Computed values

Ta6CN2 (P-31c) was studied in PBE, where its enthalpy of formation equals -0.85 eV/atom.
A sheet of GeBi2Te4 (+2% uniaxial strain along a shortest lattice vector, other dimensions held) was studied in WC (remark: doubtful), where its ionization energy equals 4.68 eV.
Within PBEsol, HfGeO4 (P-4m2) (remark: doubtful) is found to have a hole effective mass (harmonic mean over directions) of 1.532 m0.
Within PBEsol, Tl2BiSbTe4 (C2/m) is found to have an enthalpy of formation of -0.24 eV/atom.
Within PBE+D3, ordered Ge0.5Si0.5O2 (P21/c) (uniaxial [001] strain of +0.75%) is found to have a calculated VBM–CBM gap of 2.94 eV.
Within PBEsol, MgPb2SSe2 (P-3m1) is found to have a calculated VBM–CBM gap of 0.52 eV.
Ga5Al3Se8 (P3m1) was studied in r2SCAN, where its calculated VBM–CBM gap equals 1.30 eV.
bismuth antimonate (Cmmm) was studied in HSE06@PBE, where its calculated VBM–CBM gap equals 1.86 eV.